DFT results

the Zn₂InAl₂ (100) surface (I4/mmm, No. 139) (5.9 Å film) was studied in r2SCAN meta-GGA, where its surface energy equals 0.89 J/m². A (110) film of Sr₂Sn₂Bi (about 9 Å thick (on the ordered crystal's own axes), with Cd for the outermost Sn) was studied in GGA-PBEsol, where its theoretical band gap equals 0.00 eV.